Calculations on gaseous SeH(OiPr) (name: hydrido(isopropoxo)selenium) with binary-encounter-Bethe (BEB) theory on Hartree-Fock orbitals with an ωB97M-V threshold (remark: not checked against measurements) yield a total electron-impact ionization cross section at 70 eV of 13.5 Å², a total electron-impact ionization cross section at 100 eV of 13.1 Å², a total electron-impact ionization cross section at 200 eV of 10.4 Å², a total electron-impact ionization cross section at 500 eV of 6.10 Å² and a total electron-impact ionization cross section at 1000 eV of 3.69 Å².

With binary-encounter-Bethe (BEB) theory on Hartree-Fock orbitals with an ωB97M-V threshold, we obtain for gaseous PbS (name: lead monosulfide) (remark: not checked against measurements; too low, as an outer core shell is left out) a total electron-impact ionization cross section at 70 eV of 8.93 Å², a total electron-impact ionization cross section at 100 eV of 7.99 Å², a total electron-impact ionization cross section at 200 eV of 5.63 Å², a total electron-impact ionization cross section at 500 eV of 3.02 Å² and a total electron-impact ionization cross section at 1000 eV of 1.76 Å².

Calculations on gaseous AlH2(iPr) (name: dihydrido(isopropyl)aluminium) with binary-encounter-Bethe (BEB) theory on Hartree-Fock orbitals with an ωB97M-V threshold (remark: not checked against measurements) yield a total electron-impact ionization cross section at 70 eV of 12.3 Å², a total electron-impact ionization cross section at 100 eV of 11.7 Å², a total electron-impact ionization cross section at 200 eV of 8.95 Å², a total electron-impact ionization cross section at 500 eV of 5.10 Å² and a total electron-impact ionization cross section at 1000 eV of 3.06 Å².

With binary-encounter-Bethe (BEB) theory on Hartree-Fock orbitals with an ωB97M-V threshold, we obtain for gaseous GaCl(OEt) (name: chloro(ethoxo)gallium) (remark: not checked against measurements) a total electron-impact ionization cross section at 70 eV of 12.4 Å², a total electron-impact ionization cross section at 100 eV of 12.3 Å², a total electron-impact ionization cross section at 200 eV of 10.0 Å², a total electron-impact ionization cross section at 500 eV of 6.12 Å² and a total electron-impact ionization cross section at 1000 eV of 3.81 Å².

Calculations on gaseous VBr4 (name: vanadium tetrabromide) with binary-encounter-Bethe (BEB) theory on Hartree-Fock orbitals with an ωB97M-V threshold (remark: not checked against measurements; its ionization threshold is unsure; Hartree-Fock's electronic state may differ from DFT's) yield a total electron-impact ionization cross section at 70 eV of 17.9 Å², a total electron-impact ionization cross section at 100 eV of 17.0 Å², a total electron-impact ionization cross section at 200 eV of 13.0 Å², a total electron-impact ionization cross section at 500 eV of 7.43 Å² and a total electron-impact ionization cross section at 1000 eV of 4.46 Å².

With binary-encounter-Bethe (BEB) theory on Hartree-Fock orbitals with an ωB97M-V threshold, we obtain for gaseous TeOCl (name: chlorooxotellurium) (remark: not checked against measurements) a total electron-impact ionization cross section at 70 eV of 8.54 Å², a total electron-impact ionization cross section at 100 eV of 8.23 Å², a total electron-impact ionization cross section at 200 eV of 6.43 Å², a total electron-impact ionization cross section at 500 eV of 3.73 Å² and a total electron-impact ionization cross section at 1000 eV of 2.25 Å².

Calculations on gaseous Se(OH)(OMe) (name: hydroxo(methoxo)selenium) with binary-encounter-Bethe (BEB) theory on Hartree-Fock orbitals with an ωB97M-V threshold (remark: not checked against measurements) yield a total electron-impact ionization cross section at 70 eV of 9.57 Å², a total electron-impact ionization cross section at 100 eV of 9.48 Å², a total electron-impact ionization cross section at 200 eV of 7.72 Å², a total electron-impact ionization cross section at 500 eV of 4.63 Å² and a total electron-impact ionization cross section at 1000 eV of 2.83 Å².

Calculations on gaseous SbHMe (name: hydrido(methyl)antimony) with binary-encounter-Bethe (BEB) theory on Hartree-Fock orbitals with an ωB97M-V threshold (remark: not checked against measurements) yield a total electron-impact ionization cross section at 70 eV of 8.35 Å², a total electron-impact ionization cross section at 100 eV of 7.69 Å², a total electron-impact ionization cross section at 200 eV of 5.65 Å², a total electron-impact ionization cross section at 500 eV of 3.13 Å² and a total electron-impact ionization cross section at 1000 eV of 1.85 Å².

Calculations on gaseous GaBr3(PMe3) (name: tribromo(trimethylphosphine)gallium) with binary-encounter-Bethe (BEB) theory on Hartree-Fock orbitals with an ωB97M-V threshold (remark: not checked against measurements) yield a total electron-impact ionization cross section at 70 eV of 25.8 Å², a total electron-impact ionization cross section at 100 eV of 24.6 Å², a total electron-impact ionization cross section at 200 eV of 19.0 Å², a total electron-impact ionization cross section at 500 eV of 11.0 Å² and a total electron-impact ionization cross section at 1000 eV of 6.67 Å².

Calculations on gaseous RuI2(CO)2 (name: dicarbonyldiiodoruthenium) with binary-encounter-Bethe (BEB) theory on Hartree-Fock orbitals with an ωB97M-V threshold (remark: not checked against measurements; Hartree-Fock's electronic state may differ from DFT's) yield a total electron-impact ionization cross section at 70 eV of 19.4 Å², a total electron-impact ionization cross section at 100 eV of 18.5 Å², a total electron-impact ionization cross section at 200 eV of 14.5 Å², a total electron-impact ionization cross section at 500 eV of 8.50 Å² and a total electron-impact ionization cross section at 1000 eV of 5.16 Å².

Calculations on gaseous CuMe (name: methylcopper) with binary-encounter-Bethe (BEB) theory on Hartree-Fock orbitals with an ωB97M-V threshold (remark: not checked against measurements; Hartree-Fock's electronic state may differ from DFT's) yield a total electron-impact ionization cross section at 70 eV of 5.92 Å², a total electron-impact ionization cross section at 100 eV of 6.10 Å², a total electron-impact ionization cross section at 200 eV of 5.51 Å², a total electron-impact ionization cross section at 500 eV of 3.76 Å² and a total electron-impact ionization cross section at 1000 eV of 2.46 Å².

With binary-encounter-Bethe (BEB) theory on Hartree-Fock orbitals with an ωB97M-V threshold, we obtain for gaseous GaH2(NEt2) (name: (diethylamido)dihydridogallium) (remark: not checked against measurements) a total electron-impact ionization cross section at 70 eV of 16.6 Å², a total electron-impact ionization cross section at 100 eV of 16.2 Å², a total electron-impact ionization cross section at 200 eV of 13.0 Å², a total electron-impact ionization cross section at 500 eV of 7.82 Å² and a total electron-impact ionization cross section at 1000 eV of 4.83 Å².